Computed values

formula, space group, case, theory, work function [eV]
Zr5Ge2, C2/c, (100) surface, r²SCAN, 3.4